Calculated properties

Compound	System	Theory	Remark	Result
OSG (SiCOH) with a Si-CH2-Si to Si-O-Si ratio of 1:3 (Si32C16O48H32 cell)	reaction Si-C + HF → Si-F + H-C of one molecule with one Si-C bond, mean from a sample of 3 typical bonds	PBE0-D3(BJ) on r2SCAN+rVV10 geometries	barely checked against measurements; the glass is a bond-switching model; probably about 0.2 eV too low, to judge by coupled cluster on molecules	ETS (vs. free gas + empty glass) 1.68 eV; reaction barrier measured from the molecule's most stable state beside the bond 2.14 eV
a-SiOₓ (x = 1.75, Si40O70 model)	reaction Si-O + HF → Si-F + H-O of one molecule with one Si-O bond, single typical site: bond length 1.62 Å, Si under attack with 4 O neighbors, departing O with 2 Si neighbors and a bond angle of 125°	transition-state theory on r2SCAN+rVV10	not checked against measurements; the glass is a bond-switching model; the attacked bond doesn't fully break; no tunnelling or back reaction	log10(A/s⁻¹) at 900 °C (ZPE term included in A) 11.9
amorphous InGaZnO4 cooled from the melt at 270 K/ps	O atom (bonded to 1 In and 2 Ga; to 2 In and 2 Ga without the defect; 3.65 Å from the defect) at interstitial H (charge +1; as a hydroxyl; nearest metals Zn at 2.4 Å, In at 2.6 Å, Ga at 2.6 Å, In at 2.8 Å and In at 2.9 Å)	HSE06 on r2SCAN geometries	such values missed their lab check; a learned potential made the glass	electric quadrupole coupling constant C_Q of the O-17 nucleus 3.80 MHz
CCCHCC adsorbed on Sc/Si-terminated ScSi(010) (axes c < a < b)	-	rev-vdW-DF2	-	closest C(ads)–Si(surf) contact 1.95 angstrom; closest C(ads)–Sc(surf) contact 2.18 angstrom; longest C-C bond length in the adsorbate 1.41 angstrom; C–H bond distance in the adsorbate 1.10 angstrom
Sn in place of one Si atom 1.9 Å below the Si-terminated TaSi2(10-12) surface	-	rev-vdW-DF2	this method missed its lab check on pure metals	E_sub (Sn replacing Si, solid α-Sn and solid Si references) 1.74 eV; segregation energy E_seg with respect to the same type of site at a depth of 4.2 Å (negative if this site is favoured) 0.09 eV
Sb-doped m-ZrO2 (P21/c), 12.5 cat% Sb, with 3.12% compensating O vacancies	0 GPa, Zr28Sb4O62 quasirandom supercell, single configuration	LDA	not checked against measurements	energy relative to the polar orthorhombic Pca2_1 phase -16.6 meV per formula unit
4-formula-unit SrTiO3 perovskite supercell with 1 La substituted for Sr and 1 Al for Ti	+2% biaxially strained (110) film, most favorable arrangement found, P1 structure, a ≤ b in the pseudocubic setting, single-domain fixed-strain response at 0 K	GGA-PBEsol	the same calculation in r2SCAN+rVV10 missed its lab check; functionals disagree on how polar it is; for one orientation of the dopants; the cell is polar, so this may be a frozen ferroelectric's response; omits the quantum motion that keeps real SrTiO3 non-polar	minimum eigenvalue of the total (electronic + ionic) dielectric tensor 80.6; intermediate principal value of the static permittivity tensor 137; static relative permittivity εr (maximum principal value) 156
aqueous half-reaction [Co(C2H8N2)(H2O)4]³⁺ + e⁻ ⇌ [Co(C2H8N2)(H2O)4]²⁺	ligand, in any protonation state: ethylenediamine	LC-ωPBE-D3(BJ)/SMD//B3LYP-D4 with no outer waters and a literature proton hydration energy	the same calculation in ωB97M-V/SMD missed its lab check; the method's mean absolute error on like measurements is 0.44 V	standard-state reduction potential referenced to SHE 1.69 V